Calculated properties

Formula & System & Functional & Remark & non-dissociative adsorption energy (negative if bound) [eV] \\
\hline
methylated amorphous SiO$_{2}$ with 2.8 Si-CH$_{3}$/nm² and 1.4 OH/nm² (model of SiOCH) & GeCl4 adsorbed, supercell area of 1.45 nm² & r2SCAN+rVV10 & not checked against measurements; one patch of a glass that a learned potential made; the slab may have a lower form & -0.48 \\
bare W(110) surface & (cyclopentadienyl)tris(dimethylamido)hafnium adsorbed on a full inhibitor layer of 3-hexyne (bound by hexyne → C6H9* + ½ H2; 3.4 per nm²), less one molecule per cell,, supercell area of 1.48 nm² & rev-vdW-DF2//r2SCAN+rVV10 & not checked against measurements & -1.03 \\
amorphous Si$_{3}$N$_{4}$ surface with 4.3 NH$_{2}$ nm⁻² and 4.3 NH nm⁻² & ZrCl4 adsorbed, supercell area of 1.16 nm² & rev-vdW-DF2//r2SCAN+rVV10 & not checked against measurements; one patch of a glass that a learned potential made; the slab has a lower form & -1.86 \\
bare Ru(0001) surface & (cyclopentadienyl)tris(dimethylamido)hafnium adsorbed on a full inhibitor layer of pyridine (bound by pyridine → pyridine*; 2.5 per nm²), supercell area of 1.57 nm² & optB88-vdW//r2SCAN+rVV10 & not checked against measurements & -1.08 \\
bare Cu(111) surface & RuO4 adsorbed on a full inhibitor layer of butylphosphonic acid (bound by BuPO3H2 → PC4H10O3* + ½ H2; 5.4 per nm²), less one molecule per cell,, supercell area of 1.48 nm² & r2SCAN+rVV10 & not checked against measurements; it binds more strongly between the inhibitors; the adsorbed precursor is ionized, so this holds only at about one per cell; the reference layer relaxed to a lower form & -0.88 \\
bare TiN(100) & hexanethiol adsorbed, 1.16 nm² cell & r2SCAN+rVV10 & not checked against measurements; crowded by its periodic images & -1.31 \\